surface reaction Al(CH₃)₂(ads) + TaBr₅(ads) → Al(CH₃)₂Br(ads) + TaBr₄(ads) on Al-terminated Al₃Ta(110) by rev-vdW-DF2 → transition-state Ta–Br bond length for the bond being broken 3.09 Å, dTS(Al-Br), forming bond 3.04 Å, TS imaginary mode frequency with a frozen slab (absolute value) 21 cm^-1, q_Bader(ads) at the TS -1.97 e, zero-point energy correction to the forward activation energy 0.00 eV